| Crystal | Space group | Method | net spin moment [μ_B/atom] |
|---|---|---|---|
| KBC₄N₄ | #88 | r2SCAN+rVV10 | 0.0 |